1. monoclinic hafnia (P2_1/c, No. 14), fluorine–niobium defect pair (F_i–Nb_Hf), lowest-energy configuration for each charge state: HSE06 (remark: the supercell may bias an open shell's anisotropy; it may have changed its form; not checked against measurements) thermodynamic transition level ε(0/-1) relative to the valence band maximum under +2% biaxial strain in the (001) plane 3.828 eV